We ran PBE+U on RbNaNiO$_{2}$ in C2/m and found that its largest spin moment on one atom is 1.600 μB.